DFT results

| formula | case | functional | remark | result |
|---|---|---|---|---|
| a bilayer of GaSe-type GaInS2 (S-Ga-In-S from the bottom) on GaSe in AbbA BaaB stacking | sites lettered from the bottom, anions in capitals, strained to a common lattice | optB86b-vdW | not checked against measurements; sensitive to the choice of valence shells | d_int (distance between the layers' facing atomic planes) 3.181 Å |
| bilayer of BiTeBr (Te-Bi-Br from the bottom) on BiTeBr (Br-Bi-Te from the bottom) in AcB CaB stacking | site letters run upward through the stack, cations lowercase and anions uppercase | r2SCAN+rVV10 | not checked against measurements | d_int (distance between the layers' facing atomic planes) 3.281 Å; Δφ (electrostatic potential in vacuum, above minus below) -33.0 mV; ω_shear (rigid layers) 12.7 1/cm; layer-breathing phonon frequency with the layers treated as rigid 22.1 1/cm; average electrostatic potential at the top-layer atoms relative to the bottom-layer atoms -35.5 mV; 2D electron density lost by the bottom layer to the top layer 1.23 ×10¹² cm⁻² |
| ZrSSe (Se-Zr-S from the bottom) on PtSe₂ bilayer in AbC AbC stacking | bottom-up stacking notation, uppercase anions, strained into a commensurate 1×1 cell | r2SCAN+rVV10 | not checked against measurements | d_int (distance between the layers' facing atomic planes) 3.007 Å; Δφ (electrostatic potential in vacuum, above minus below) 36.9 mV; ω_shear (rigid layers) 18.9 1/cm; layer-breathing phonon frequency with the layers treated as rigid 29.3 1/cm; 2D electron density lost by the bottom layer to the top layer -0.46 ×10¹² cm⁻² |
| stack of two identically oriented CdI₂ monolayers arranged as AbC AbC | site letters run upward through the stack, cations lowercase and anions uppercase | DFT (LDA) | not checked against measurements | d_int (distance between the layers' facing atomic planes) 3.280 Å; ω_shear (rigid layers) 12.9 1/cm; layer-breathing phonon frequency with the layers treated as rigid 23.5 1/cm |
| parallel bilayer of GaSe-type AlTe in AbbA BccB stacking | site letters run upward through the stack, cations lowercase and anions uppercase | r2SCAN+rVV10 | - | d_int (distance between the layers' facing atomic planes) 3.611 Å; ω_shear (rigid layers) 12.6 1/cm; layer-breathing phonon frequency with the layers treated as rigid 23.0 1/cm |
| a bilayer of WSSe (Se-W-S from the bottom) on WSSe (S-W-Se from the bottom) in AbA BcB stacking | under a vertical pressure of 4 GPa, sites lettered from the bottom, anions in capitals | r2SCAN+rVV10 | not checked against measurements | d_int (distance between the layers' facing atomic planes) 2.969 Å; Δφ (electrostatic potential in vacuum, above minus below) -76.2 mV; ω_shear (rigid layers) 22.9 1/cm; layer-breathing phonon frequency with the layers treated as rigid 42.0 1/cm; splitting between the two highest valence bands at K 100 meV; average electrostatic potential at the top-layer atoms relative to the bottom-layer atoms -73.3 mV |
| bilayer of GaSe-type In2SSe (S-In-In-Se from the bottom) in AbbA CaaC stacking | site letters run upward through the stack, cations lowercase and anions uppercase | r2SCAN+rVV10 | - | d_int (distance between the layers' facing atomic planes) 3.082 Å; ω_shear (rigid layers) 13.5 1/cm; layer-breathing phonon frequency with the layers treated as rigid 24.4 1/cm |
| bilayer of WSiGeN4 (N-Si-N-W-N-Ge-N from the bottom) on MoSi2N4 in AbBcBbA BaAcAaB stacking | bottom-up stacking notation, uppercase anions, strained into a commensurate 1×1 cell | DFT (LDA) | not checked against measurements | d_int (distance between the layers' facing atomic planes) 2.829 Å; Δφ (electrostatic potential in vacuum, above minus below) -543.2 mV; ω_shear (rigid layers) 24.0 1/cm; layer-breathing phonon frequency with the layers treated as rigid 29.0 1/cm |